a-HfO2 with 6.7 F/nm², tricarbonyl(trimethylenemethane)ruthenium adsorbed on a full inhibitor layer of aniline (bound by aniline → aniline*; 3.3 per nm²), surface cell area 1.19 nm², p = 10 Pa by transition-state theory on optB88-vdW//r2SCAN+rVV10 (remark: not checked against measurements; one patch of a glass that a learned potential made; the slab has a lower form; with estimated vibrations) => common logarithm of the fraction of sites occupied by the intact molecule at equilibrium at 250 °C, disregarding reactions -7.0